First-principles data

At the r2SCAN meta-GGA level, mode I cleavage on (111) in cubic Ir<sub>3</sub>Ta in No. 221 (L12 structure, cut between atomic planes 2.25 Å apart, with Ir and Ta outermost on both sides) shows a broken-bond density of 45.6 per nm² and a longitudinal elastic constant normal to the plane of 720 GPa.